DFT results

ordered Si0.5Ge0.5 (Fmmm, no. 69), -1.5% biaxial strain in the (001) plane
functional: PBEsol on HSE06 bands with spin–orbit coupling
electron mobility (directional average, 300 K): 6042 cm²/Vs
average in-plane electron mobility at 300 K (strain plane): 5194 cm²/Vs
electron mobility perpendicular to the strained plane at 300 K: 7738 cm²/Vs
isotropically averaged hole mobility (T = 300 K): 1593 cm²/Vs
average hole mobility in the strained plane at 300 K: 1866 cm²/Vs
μh (300 K, perpendicular to the strained plane): 1048 cm²/Vs

trigonal selenium, -0.8% biaxial strain in the (11-20) plane
functional: PBEsol on HSE06 bands with spin–orbit coupling
electron mobility (directional average, 300 K): 271.9 cm²/Vs
average in-plane electron mobility at 300 K (strain plane): 317.6 cm²/Vs
electron mobility perpendicular to the strained plane at 300 K: 180.4 cm²/Vs
isotropically averaged hole mobility (T = 300 K): 54.73 cm²/Vs
average hole mobility in the strained plane at 300 K: 70.24 cm²/Vs
μh (300 K, perpendicular to the strained plane): 23.72 cm²/Vs
measured: Se (trigonal, P3121): hole mobility = 0.15 cm²/(V s) (single crystal, 1e+14 carriers per cm³, 298 K, Hall mobility, approximate, thermally activated mobility, not lattice-limited, Hall effect and conductivity); unstrained Se (P3121): electron mobility = 2 cm²/(V s) (293 K)

zinc silicon nitride (R-3m, no. 166)
functional: PBEsol on HSE06 bands with spin–orbit coupling
remark: doubtful
electron mobility (directional average, 300 K): 135.0 cm²/Vs
300 K electron mobility parallel to the basal plane: 130.8 cm²/Vs
electron mobility along the c axis at 300 K: 143.4 cm²/Vs
longitudinal electron mobility (parallel to stress, 300 K): 143.4 cm²/Vs
average electron mobility perpendicular to the stress at 300 K: 130.8 cm²/Vs

LiAlTe2 (P-3m1)
functional: PBEsol on HSE06 bands with spin–orbit coupling
electron mobility (directional average, 300 K): 139.6 cm²/Vs
300 K electron mobility parallel to the basal plane: 159.8 cm²/Vs
electron mobility along the c axis at 300 K: 99.24 cm²/Vs
isotropically averaged hole mobility (T = 300 K): 66.86 cm²/Vs
basal-plane hole mobility at 300 K: 73.82 cm²/Vs
μh,c (300 K): 52.95 cm²/Vs